Formula  Symmetry  Method  Result
tetragonal CuKO2  P4/mbm  Boltzmann equation in r²SCAN+U  off-diagonal share of the phonon thermal conductivity at 300 K in an r2SCAN+U BTE calculation 2.33 %; lattice thermal conductivity anisotropy κ_max/κ_min at 300 K (r2SCAN+U) 10.0; lattice thermal conductivity along the least conductive direction at 300 K (r2SCAN+U) 3.13 W/(m K); r2SCAN+U average phonon linewidth-to-frequency ratio at 300 K 2.9 %; Tr(κph)/3 at 300 K from the phonon Boltzmann equation at the r2SCAN+U level 12.46 W/(m K)
CdZn3Ni4Pd2Pt2O16  Pmm2  Boltzmann equation in r²SCAN+U  off-diagonal share of the phonon thermal conductivity at 300 K in an r2SCAN+U BTE calculation 2.07 %; r2SCAN+U BTE mode-averaged phonon linewidth normalized by frequency at 300 K 0.95 %
triclinic CuZn2As2O8  P-1  Boltzmann equation in r²SCAN+U  off-diagonal share of the phonon thermal conductivity at 300 K in an r2SCAN+U BTE calculation 5.13 %; r2SCAN+U BTE mode-averaged phonon linewidth normalized by frequency at 300 K 1.99 %
BaSr2Y2Cu2PtO10  Cm  Boltzmann equation in r²SCAN+U  off-diagonal share of the phonon thermal conductivity at 300 K in an r2SCAN+U BTE calculation 21.32 %; r2SCAN+U BTE mode-averaged phonon linewidth normalized by frequency at 300 K 3.47 %
monoclinic CuO  C2/c  Boltzmann equation in r²SCAN+U  off-diagonal share of the phonon thermal conductivity at 300 K in an r2SCAN+U BTE calculation 0.39 %; r2SCAN+U average phonon linewidth-to-frequency ratio at 300 K 0.9 %
monoclinic Ti2NaBrCl8  C2/c  Boltzmann equation in r²SCAN+U+rVV10  off-diagonal share of the phonon thermal conductivity at 300 K in an r2SCAN+U BTE calculation 45.00 %; lattice thermal conductivity along the least conductive direction at 300 K (BTE, r2SCAN+U) 0.49 W/(m K); lattice thermal conductivity anisotropy κ_max/κ_min at 300 K (r2SCAN+U, BTE) 1.63; r2SCAN+U BTE mode-averaged phonon linewidth normalized by frequency at 300 K 6.60 %; average lattice thermal conductivity at 300 K (dispersion-corrected r2SCAN+U) 0.61 W/(m K)
tetragonal NiBiO4  I41md  Boltzmann equation in r²SCAN+U  off-diagonal share of the phonon thermal conductivity at 300 K in an r2SCAN+U BTE calculation 3.53 %; r2SCAN+U average phonon linewidth-to-frequency ratio at 300 K 1.6 %
orthorhombic CuCa2O3  Immm  Boltzmann equation in r²SCAN+U  off-diagonal share of the phonon thermal conductivity at 300 K in an r2SCAN+U BTE calculation 3.74 %; r2SCAN+U average phonon linewidth-to-frequency ratio at 300 K 2.1 %